Calculated properties

r2SCAN meta-GGA run on Na₂PtI₂Br₄ (P1̄) (remark: doubtful: it includes the strain energy of another functional's geometry) finished: E_mix (ref. Na₂PtI₆ and Na₂PtBr₆, both R3̄) = 4.528 meV atom⁻¹